DFT results

When Pt4Ge5 (space group P63/mmc) is calculated with DFT-r2SCAN, the cell volume per atom is 18.2 Å³/atom.
We ran r²SCAN+rVV10 on Sc₂Ge₂NF₁₃ (space group P-1) and found that its cell volume per atom is 12.9 Å³/atom.
When SrPtSe₂ (space group P2₁/c) is calculated with DFT-r2SCAN, the cell volume per atom is 25.8 Å³/atom.
We ran HSE06+D3 on Y₂FeS₅ (space group P-1) and found that its cell volume per atom is 18.5 Å³/atom.